- Ti2LaCsO6 [C2/m]: PBEsol (remark: doubtful) hole eff. mass (directional harmonic avg.) 1.179 mₑ
- HfAl2SrO6 [R3]: r2SCAN (remark: doubtful) hole eff. mass (directional harmonic avg.) 1.765 mₑ
- SnSi5C6 [Pmm2]: LDA hole eff. mass (directional harmonic avg.) 0.598 mₑ, modulus of rigidity (Hill average) 167.6 GPa, E_VRH 398.3 GPa, VRH Poisson's ratio 0.188, empirical Vickers hardness estimate 25.31 GPa
- NaKSe [P4/nmm]: LDA hole eff. mass (directional harmonic avg.) 1.472 mₑ
- TaAlF6 [Fm-3m]: r2SCAN hole eff. mass (directional harmonic avg.) 1.146 mₑ
- ordered Sr0.5Ca0.5S [R-3m]: PBEsol hole eff. mass (directional harmonic avg.) 0.486 mₑ, modulus of rigidity (Hill average) 37.56 GPa, E_VRH 92.42 GPa, elastic modulus C11 103.8 GPa, elastic modulus C12 29.69 GPa
- RbNaSn2Cl6 [R3]: PBEsol hole eff. mass (directional harmonic avg.) 0.581 mₑ, modulus of rigidity (Hill average) 2.27 GPa, E_VRH 6.44 GPa, elastic modulus C11 17.40 GPa, elastic modulus C12 13.57 GPa
- Sn4PbTe5 [R-3m]: r2SCAN (remark: doubtful) hole eff. mass (directional harmonic avg.) 0.044 mₑ